Crystal & Space group & Case & Method & Remark & Result \\
\hline
LiSr2(CN2)Br3 & Fd-3m & Li on Sr's site & r2SCAN with HSE06 band edges & further charges may be stable & unpaired electrons (charge 0) 1; unpaired electrons (charge -1) 0.00 \\
CaSc2O4 & Cmcm & N on O's site, site 4a at 0 0 0 & r2SCAN with HSE06 band edges & further charges may be stable & unpaired electrons (charge 0) 1; unpaired electrons (charge -1) 0.00 \\
ZnAl$_{10}$O$_{16}$ & #160 & N on the O site (N$_{\mathrm{O}}$), Wyckoff position 9b at (0.15, 0.85, 0.27) & r2SCAN with HSE06 band edges & further charges may be stable & unpaired electrons (charge 0) 1; unpaired electrons (charge -1) 0.00 \\
boron subarsenide (B$_{6}$As) & - & Sn on the As site (Sn$_{\mathrm{As}}$) & r2SCAN with HSE06 band edges & further charges may be stable & unpaired electrons (charge 0) 1; unpaired electrons (charge -1) 0.00 \\
CuMg$_{2}$GaS$_{4}$ & #121 & Ga antisite on the Mg site (Ga$_{\mathrm{Mg}}$) & r2SCAN with HSE06 band edges & - & unpaired electrons (charge +1) 0.00; unpaired electrons (charge 0) 1; unpaired electrons (charge -1) 0.00 \\
Mg$_{6}$Se$_{5}$S & #12 & Li on the Mg site (Li$_{\mathrm{Mg}}$), Wyckoff position 8j (0.24, 0.34, 0.75) & r2SCAN with HSE06 band edges & further charges may be stable & unpaired electrons (charge 0) 1; unpaired electrons (charge -1) 0.00 \\
MgSO4·H2O & C2/c & C on O's site, site 8f at 0.03 0.3 0.1 & r2SCAN with HSE06 band edges & - & unpaired electrons (charge +2) 0.00; unpaired electrons (charge +1) 1; unpaired electrons (charge 0) 0.00; unpaired electrons (charge -1) 1; unpaired electrons (charge -2) 0.00 \\
Sr$_{3}$WN$_{4}$ & #31 & Ce on the Sr site (Ce$_{\mathrm{Sr}}$), Wyckoff position 4b at (0.24, 0.33, 0.5) & r2SCAN with HSE06 band edges & further charges may be stable & unpaired electrons (charge +2) 0.00; unpaired electrons (charge +1) 1; unpaired electrons (charge 0) 2 \\
PbUO$_{2}$(SeO$_{3}$)$_{2}$ & #26 & Nb on the U site (Nb$_{\mathrm{U}}$) & r2SCAN with HSE06 band edges & further charges may be stable & unpaired electrons (charge +2) 1; unpaired electrons (charge 0) 1; unpaired electrons (charge -1) 0.00 \\
Y3O4Br & Cmcm & Br on O's site, site 4c at 0 0.57 0.25 & r2SCAN with HSE06 band edges & further charges may be stable & unpaired electrons (charge +1) 0.00; unpaired electrons (charge 0) 1; unpaired electrons (charge -1) 0.00 \\
Ba$_{3}$NF$_{3}$ & #11 & N self-interstitial (N$_{\mathrm{i}}$) & r2SCAN with HSE06 band edges & - & unpaired electrons (charge +2) 1; unpaired electrons (charge +1) 2; unpaired electrons (charge 0) 1; unpaired electrons (charge -1) 0.00 \\
Cs$_{3}$Al$_{2}$Sb$_{3}$ & #11 & Mg on the Al site (Mg$_{\mathrm{Al}}$) & r2SCAN+rVV10 with HSE06 band edges & further charges may be stable & unpaired electrons (charge 0) 1; unpaired electrons (charge -1) 0.00 \\
Bi$_{2}$TeO$_{6}$ & #14 & Bi-site vacancy (V$_{\mathrm{Bi}}$) & r2SCAN with HSE06 band edges & - & unpaired electrons (charge -2) 1; unpaired electrons (charge -3) 0.00 \\
AgNiSbS$_{3}$ & #19 & Ni antisite on the Sb site (Ni$_{\mathrm{Sb}}$) & r2SCAN with HSE06 band edges & - & unpaired electrons (charge 0) 1; unpaired electrons (charge -1) 0.00 \\
UO3 & Pm-3m & Sb on U's site & r2SCAN with HSE06 band edges & The perfect crystal gains by a distortion that a defect or a carrier set off in another calculation, so it is probably unstable at 0 K, and these numbers are for the undistorted form & unpaired electrons (charge 0) 1; unpaired electrons (charge -1) 0.00 \\
CdPtGeO5 & C2/c & F on O's site, site 4e at 0 0.09 0.25 & r2SCAN with HSE06 band edges & - & unpaired electrons (charge +1) 0.00; unpaired electrons (charge 0) 1; unpaired electrons (charge -1) 0.00 \\
brannerite-type MgV$_{2}$O$_{6}$ & - & vanadium-site vacancy (v$_{\mathrm{V}}$) & r2SCAN with HSE06 band edges & - & unpaired electrons (charge +3) 0.00; unpaired electrons (charge +2) 1; unpaired electrons (charge +1) 0.00; unpaired electrons (charge 0) 1; unpaired electrons (charge -1) 2; unpaired electrons (charge -2) 1 \\
Sr8PtSi2O14 & C2 & Sr on Pt's site & r2SCAN with HSE06 band edges & further charges may be stable & unpaired electrons (charge 0) 0.00; unpaired electrons (charge -1) 1; unpaired electrons (charge -2) 0.00 \\
Ca3AsCl3 & Pm-3m & O on Cl's site & r2SCAN+rVV10 with HSE06 band edges & further charges may be stable & unpaired electrons (charge 0) 1; unpaired electrons (charge -1) 0.00 \\
Sr(SCN)$_{2}$ & #15 & H interstitial (H$_{\mathrm{i}}$) & r2SCAN with HSE06 band edges & - & unpaired electrons (charge +1) 0.00; unpaired electrons (charge 0) 1; unpaired electrons (charge -1) 0.00 \\
MgGa$_{2}$Se$_{2}$S$_{2}$ & #166 & Se antisite on the S site (Se$_{\mathrm{S}}$) & r2SCAN+rVV10 with HSE06 band edges & - & unpaired electrons (charge +1) 1; unpaired electrons (charge 0) 0.00 \\
InAl$_{2}$Sb$_{3}$ & #9 & Al-site vacancy (V$_{\mathrm{Al}}$), site 4a: 0.0 0.25 0.5 & r2SCAN+rVV10 with HSE06 band edges & - & unpaired electrons (charge +1) 0.00; unpaired electrons (charge -1) 0.00; unpaired electrons (charge -2) 1; unpaired electrons (charge -3) 0.00 \\
In4As3P & P-43m & As on In's site & r2SCAN+rVV10 with HSE06 band edges & - & unpaired electrons (charge +2) 0.00; unpaired electrons (charge +1) 1; unpaired electrons (charge 0) 0.00 \\
Sr$_{9}$Cu$_{2}$Zn$_{4}$O$_{14}$ & #12 & Li on the Sr site (Li$_{\mathrm{Sr}}$), 4i site at (0.19, 0, 0.07) & r2SCAN with HSE06 band edges & further charges may be stable & unpaired electrons (charge 0) 1; unpaired electrons (charge -1) 0.00 \\
cubic Cu$_{3}$N & - & Cr on the Cu site (Cr$_{\mathrm{Cu}}$) & r2SCAN with HSE06 band edges & - & unpaired electrons (charge 0) 5 \\
alpha-SnSe & Pnma & In on Sn's site & r2SCAN+rVV10 with HSE06 band edges & - & unpaired electrons (charge +1) 0.00; unpaired electrons (charge 0) 1; unpaired electrons (charge -1) 0.00 \\
CaAlO(BO$_{3}$) & #37 & Mg on the Al site (Mg$_{\mathrm{Al}}$) & r2SCAN with HSE06 band edges & further charges may be stable & unpaired electrons (charge 0) 1; unpaired electrons (charge -1) 0.00 \\
Na$_{6}$CdCl$_{8}$ & #225 & Cd-site vacancy (V$_{\mathrm{Cd}}$) & r2SCAN with HSE06 band edges & - & unpaired electrons (charge +1) 1; unpaired electrons (charge 0) 0.00; unpaired electrons (charge -1) 1; unpaired electrons (charge -2) 0.00 \\
Sr3CaO4 & Cmmm & Ca vacancy & r2SCAN with HSE06 band edges & - & unpaired electrons (charge -1) 1; unpaired electrons (charge -2) 0.00 \\
wurtzite AlAs & - & As-site vacancy (V$_{\mathrm{As}}$) & r2SCAN with HSE06 band edges & further charges may be stable & unpaired electrons (charge +3) 0.00; unpaired electrons (charge +1) 0.00; unpaired electrons (charge 0) 1; unpaired electrons (charge -1) 0.00; unpaired electrons (charge -2) 1; unpaired electrons (charge -3) 0.00 \\
stibioclaudetite (SbAsO$_{3}$) & - & Sb antisite on the As site (Sb$_{\mathrm{As}}$) & r2SCAN+rVV10 with HSE06 band edges & - & unpaired electrons (charge 0) 0.00; unpaired electrons (charge -2) 0.00; unpaired electrons (charge -3) 1 \\
Ag$_{2}$PO$_{3}$F & #15 & Ag-site vacancy (V$_{\mathrm{Ag}}$), site 4a: 0 0 0 & r2SCAN with HSE06 band edges & further charges may be stable & unpaired electrons (charge 0) 1; unpaired electrons (charge -1) 0.00 \\